crystal, symmetry, system, method, remark, highest zone-center phonon frequency [cm⁻¹]
rhombohedral ordered ZnS0.2Se0.8, No. 160, under biaxial strain of +2.4% in the (11-20) plane, r2SCAN, without LO-TO splitting, 302
tetragonal Ga2SeI4, No. 139, -, PET-OMAD-S (machine-learned potential), without LO-TO splitting, 161
hexagonal dihafnium sulfide, No. 194, under biaxial strain of +1.5% in the (0001) plane, PBEsol, without LO-TO splitting, 321
tetragonal CaCdBi, No. 139, -, PET-OMAD-S (machine-learned potential), without LO-TO splitting, 176
tetragonal Al2Se5, No. 87, -, r²SCAN+D3(BJ)-ATM, without LO-TO splitting, 418
trigonal ordered AlAs0.25Sb0.75, No. 156, under uniaxial strain of +1.5% in the [0001] direction, r2SCAN, without LO-TO splitting, 352
LiIrSe2, P-3m1, -, r2SCAN, without LO-TO splitting, 284
monoclinic Sr3Ca3CoCu2Al3, No. 8, -, r2SCAN, without LO-TO splitting, 299
tetragonal HfFeGa5, No. 123, under uniaxial strain of -3.6% in the [100] direction, PET-OMAD-S (machine-learned potential), without LO-TO splitting, 331
Zr2Co, I4/mcm, -, BEEF-vdW, without LO-TO splitting, 197
K2CaCdSb2, P-4m2, +2.4% uniaxial strain along [100], r2SCAN, without LO-TO splitting, 208
La3Y3Bi3Te2Se, Cm, at 2 GPa, PET-MAD-S 1.6 (machine-learned potential), without LO-TO splitting, 155
B19 VPt, -, -, r2SCAN, without LO-TO splitting, 260
rhombohedral KAgF6, No. 166, at 4.5 GPa, PBEsol, without LO-TO splitting, 636
BaAu2ZnGa, I-4m2, -, PET-OMat-S (machine-learned potential), without LO-TO splitting, 145
ScZrRuPt, F-43m, +2% biaxial strain in the (001) plane, r2SCAN, without LO-TO splitting, 267